Q: What does r2SCAN+rVV10 give for BaLaH2OF in P4/nmm?
A: The modulus of rigidity (G) is 34 GPa and the Young's modulus of elasticity is 86 GPa.

Q: What does DFT-r2SCAN give for hexagonal Ca2PtSi3 in P6/mmm?
A: The formation energy per atom is -0.85 eV atom⁻¹.

Task: estimate the DFT-r2SCAN result for RaBe2As2 in Pnma.
Answer: magnetization M 0.00 μB/atom

Task: estimate the r2SCAN+rVV10 result for CaMg3In2 in C2/m.
Answer: elongation of the equilibrium morphology 1.03, flatness of the equilibrium crystal habit 1.13, Wulff-shape surface energy Σγ_hkl A_hkl/ΣA_hkl 0.84 J/m2, E_f of a 5 nm nanoparticle -0.102 eV atom⁻¹ and Wulff shape sphericity Ψ 0.97

Q: What does DFT-r2SCAN give for chalcopyrite ZnSnAs2(110)?
A: The molecular H2O adsorption energy (DFT, r2SCAN) is -0.79 eV.

Q: What does DFT-PBEsol give for tetragonal LaPtGe in I41md?
A: The average volume per atom is 22.4 Å3/atom.

Task: estimate the DFT-r2SCAN result for triclinic Be6PbGe5P12 in P1.
Answer: average volume per atom 18.0 Å3/atom

Task: estimate the DFT-r2SCAN result for tetragonal NaSr2LaBe8N8 in P422.
Answer: formation energy per atom -1.18 eV atom⁻¹

Task: estimate the DFT-r2SCAN result for monoclinic WAl3 in C2/m.
Answer: formation energy per atom -0.20 eV atom⁻¹

Task: estimate the r2SCAN+rVV10 result for the (112) surface of BaCN2 in I4/mcm.
Answer: ionisation potential from a semi-local functional 4.10 eV and electron affinity (semilocal DFT) 1.09 eV

Q: What does DFT-r2SCAN give for the neutral In vacancy in rhombohedral AuInSe2 in R-3m (In-rich limit)?
A: The defect formation enthalpy ΔH_f is 3.09 eV.

Task: estimate the DFT-r2SCAN result for trigonal NiPd3(02-21) in P-3m1.
Answer: surface energy 1.56 J/m2

Q: What does DFT-r2SCAN give for pyrite-type ZnS2(201)?
A: The surface energy is 0.43 J/m2.

Q: What does r2SCAN+U give for MoO3 in P-421c?
A: The formation energy per atom is -1.90 eV atom⁻¹.
Experimentally, MoO3 (Pnma) has a formation enthalpy of -746.1 kJ/mol (298 K).

Task: estimate the DFT-r2SCAN result for monoclinic Rb2W2O7 in C2/c.
Answer: magnetization M 0.00 μB/atom

Task: estimate the DFT-r2SCAN result for orthorhombic Ca3Sn2O7 in Pnma.
Answer: compression modulus 146 GPa

Q: What does DFT-r2SCAN give for cubic ScPt2Zn in Fm-3m?
A: The formation energy per atom is -0.99 eV atom⁻¹.

Q: What does DFT-r2SCAN give for rhombohedral NiZr8As4Te8 in R-3m?
A: The modulus of rigidity (G) is 37 GPa and the Young's modulus of elasticity is 91 GPa.

Task: estimate the DFT-r2SCAN result for orthorhombic Ni8Cu3Ga4Ge2Si2 in Amm2.
Answer: formation energy per atom -0.23 eV atom⁻¹

Q: What does DFT-r2SCAN give for tetragonal SrSc4Ru3Sb in P4/nmm?
A: The modulus of rigidity (G) is 41 GPa and the Young's modulus of elasticity is 106 GPa.

Q: What does DFT-r2SCAN give for monoclinic Sr3W2O9 in C2/c?
A: The density ρ is 7.10 g/cm3, the formation energy with respect to competing phases is 17 meV per atom and the cohesive energy E_c is 6.27 eV atom⁻¹.

Q: What does DFT-r2SCAN give for cubic GdNb15C16 in Im-3m (remark: the magnetic order is undecided)?
A: The maximum local magnetic moment is 6.79 μ_B, the net magnetization is 0.22 T, the unsigned degree of spin polarisation at E_F is 2 % and the ferromagnetic stabilization energy relative to the lowest competing magnetic order is 1 meV per magnetic atom.

Q: What does r2SCAN+rVV10 give for trigonal Ti4Cd2AlC2Bi in P-3m1?
A: The density ρ is 6.81 g/cm3, the cohesive energy E_c is 4.98 eV atom⁻¹ and the density of states at the Fermi energy is 0.394 per eV per atom.

Q: What does DFT-r2SCAN give for tetragonal CsSc3Os2Sn in I4/mmm?
A: The modulus of rigidity (G) is 23 GPa and the Young's modulus of elasticity is 57 GPa.